monoclinic NaOH in P21/m, (010) surface, 10.1 Å film | DFT (PBEsol) | slab thickness between the outermost nuclei: 9.445 angstrom | minimum atomic pair distance r_min: 0.973 angstrom